r2SCAN run on tetragonal Li2SnSiTe4 (I-42m) finished: E_f = -0.50 eV per atom
r2SCAN run on orthorhombic ZnTeO4 (Cmmm) finished: volumetric mass density = 6.27 g/cm3, energy of cohesion = 3.75 eV per atom